First-principles data

r²SCAN predicts that monoclinic Sn3InIr2Ca2 (space group Cm) has an electronic DOS in a window of about ±0.4 eV centered on the Fermi energy of 0.379 states/eV per atom. r²SCAN gives rhombohedral Ag3Rb2CsAsP (space group R3m) an elastic Debye temperature θD of 159.1 K. PBEsol gives the (11-20) surface of SrPb2Te3 (space group P-3m1) (6.9 Å film) an E_vac − E_CBM of 3.72 eV. LDA predicts that arsenic incorporated on the tin sublattice (As_{Sn}) in hexagonal SnTi2N (space group P63/mmc) (substitution level 1/8) has an electronic DOS in a window of about ±0.4 eV centered on the Fermi energy of 0.649 states/eV per atom. WC predicts that MgNbPt2 (space group P4/mmm) (remark: doubtful: it includes the strain energy of another functional's geometry) has an E_f of -0.76 eV/atom. PBEsol0 predicts that lead incorporated on the germanium sublattice (Pb_{Ge}) (site 2 of 13) in triclinic Ge13SiC2 (space group P1) (substitution level 1/26) (remark: doubtful) has a calculated largest energy gap near the Fermi level of 0.571 eV and a calculated energy of the lowest unoccupied state relative to the highest occupied state of 0.571 eV. HISS predicts that tetragonal SnPbSe2(100) surface (space group P4/nmm) (thickness t = 4.4 Å) has an E_vac − E_CBM of 3.27 eV. r²SCAN predicts that a neutral indium-on-tellurium antisite (In_{Te}) in orthorhombic In2TeS (space group Pmn21) (32-site supercell, all Δμ = 0 relative to the elemental phases) (remark: doubtful: it includes the strain energy of another functional's geometry) has a formation energy E_f of 2.21 eV. LDA predicts that orthorhombic Ni3CoFe2(010) surface (space group Cmmm) (thickness t = 20.9 Å) has a total magnetic moment per atom of 1.49 μB per atom. PET-OMAD-S (machine-learned potential) gives tetragonal PtVNb6 (space group I4/mmm) a B0 of 171 GPa. r2SCAN+SOC gives a neutral molybdenum vacancy defect (v_{Mo}) (site 1 of 3) in tetragonal Al4Mo11Nb (space group I-42m) (32-site supercell, all Δμ = 0 relative to the elemental phases) (remark: doubtful: it includes the strain energy of another functional's geometry) a formation energy E_f of 3.85 eV. HSE06 predicts that a neutral Au vacancy (site 2 of 2) in SrAuAs (space group P-6m2) (36-atom cell) has an electronic DOS in a window of about ±0.4 eV centered on the Fermi energy of 0.094 states/eV per atom. HSE06 gives a two-dimensional (2D) nanosheet of triclinic InSrBF6 (space group P1) (N = 2 layers) an electron band mass of 0.64 m_e. Stillinger-Weber (force field) predicts that Cd2Hg8SeS3Te6 (space group Pm) has a shear modulus (VRH average) of 17.59 GPa, an aggregate Young's modulus Y (VRH) of 47.12 GPa, a highest Gamma-point phonon wavenumber of the calculated cell of 320.1 cm^-1, a formation energy referenced to the R3m phases of CdHg4Se2Te3 and CdHg4S2Te3 of 0.190 meV per atom, a Hill-averaged Poisson ratio of 0.340 and a polycrystalline longitudinal sound velocity of 3.091 km s⁻¹. r²SCAN gives hexagonal Co3Sc2Si (space group P63/mmc) an electronic DOS in a window of about ±0.4 eV centered on the Fermi energy of 0.880 states/eV per atom. r²SCAN predicts that a (11-20)-oriented film of In4NP3 (approx. thickness 10 Å, Sb instead of the outermost P) has an E_vac − E_CBM of 4.18 eV. PBEsol predicts that tetragonal TiCuGe (space group I4/mmm) has a cell volume per atom of 14.2 Å^3/atom. PBEsol gives tetragonal Ni4ZrP2(001) surface (space group P42/mnm) (thickness t = 3.5 Å) an electronic DOS in a window of about ±0.2 eV centered on the Fermi energy of 0.932 states/eV per atom. LDA gives orthorhombic MoTi3C3(001) surface (space group Cmcm) (thickness t = 6.4 Å) (remark: doubtful: it includes the strain energy of another functional's geometry) an E_surf of 2.22 J/m². When ZnTe (F-43m) is measured, the ionisation energy is 5.79 eV. PBEsol gives the (11-20) surface of ZnTe (space group P6422) (7.1 Å film) a VBM depth below vacuum of 4.67 eV. MGGAC predicts that Au4Ag7Sb (space group C2/m) has an electronic DOS in a window of about ±0.4 eV centered on the Fermi energy of 0.248 states/eV per atom. PBEsol gives a neutral silicon vacancy defect (v_{Si}) (site 1 of 8) in monoclinic GeSi2 (space group Pm) (in the silicon-rich limit, using a cell of 24 atoms) (remark: doubtful) a formation energy E_f of 3.05 eV. optB88-vdW predicts that tungsten incorporated on the cadmium sublattice (W_{Cd}) in wurtzite CdS (substitution level 1/18) (remark: doubtful: it includes the strain energy of another functional's geometry) has a ΔE_sub of 3.80 eV. r²SCAN predicts that a neutral aluminum-on-tungsten antisite (Al_{W}) (14-fold site) in tetragonal AlW4Nb5 (space group P4/mmm) (calculated in a cell of 40 atoms) has an electronic DOS in a window of about ±0.4 eV centered on the Fermi energy of 0.632 states/eV per atom.